## CaSnTe2 (Pm)
r2SCAN+rVV10 results
lowest optical vibration: 23 cm⁻¹
highest vibration at Γ, with the longitudinal shift: 181 cm⁻¹